Simulation summary

| formula | method | remark | thermochemical threshold at 0 K [eV] |
|---|---|---|---|
| dissociation of gas-phase InH₂(NH₃) on electron capture into neutral H and a loose fragment complex of overall formula InH(NH₃)⁻ | PBE0-D3(BJ)//ωB97X-D3(BJ) | not checked against measurements | 1.45 |